compound & space group & theory & remark & E$_{f}$ [eV per atom] \\
\hline
Sn4Te4SeS & P2/m & LDA & doubtful: it includes the strain energy of another functional's geometry & -0.26 \\
PtAsTe & Pmn2$_{1}$ & GGA-PBEsol & - & -0.34 \\
HfZrTa$_{2}$Si$_{2}$ & Cm & rMS-RPBEl & - & -0.62 \\
Rb$_{2}$GeAs$_{2}$ & Ibam & GGA-PBEsol & - & -0.39 \\
GaAlPSb & Pmm2 & MS0 & - & -0.33 \\
TaRu2Sb & P4/mmm & GGA-PBEsol & - & -0.06 \\
Hf3TiC2N2 & Cmmm & HSE & doubtful: it includes the strain energy of another functional's geometry & -1.44 \\
LuTi$_{2}$AlGa$_{3}$ & Fmm2 & r²SCAN & - & -0.56 \\
Ga$_{2}$ScAsS$_{3}$ & Cm & r2SCAN+D3(BJ)-ATM & - & -1.03 \\
Mg2PbSiP4 & I-4 & HSE & - & -0.33 \\
Mg$_{4}$PtPdGe$_{2}$ & P-6m2 & PET-OMat-S (machine-learned potential) & - & -0.49 \\
Rb$_{2}$TlKH$_{4}$ & Cmmm & PET-OMAD-S (machine-learned potential) & - & -0.03 \\
HRhTe2 & Pmn21 & LDA & - & -0.16 \\
CsInSe$_{2}$ & C2/c & PET-OMAD-S (machine-learned potential) & - & -0.90 \\
BeZn2S3 & P3m1 & GGA-PBEsol & - & -0.88 \\
SnPt$_{2}$Se$_{6}$ & R-3 & MS-PBEl & doubtful: it includes the strain energy of another functional's geometry & -0.37 \\